First-principles data

When a nanosheet of Ge2SiP3 (in-plane strain: +1.5%, biaxial) is calculated with PBE+D3(BJ), the calculated band gap E_g is 1.58 eV.